compound	symmetry	theory	DOS near EF (about ±0.2 eV) [states/eV per atom]
Cu6BiSn	P-6m2	HSE06	0.209